Simulation summary

WC gives Ag [R-3m, #166] a density of electronic states g(E) within roughly 0.2 eV on either side of the Fermi level of 0.284 states/eV per atom and an average Fermi velocity of 12.91 10⁵ m/s.
HSE06 gives CSi3O8 [P3m1] a calculated minimum direct band gap of 6.937 eV.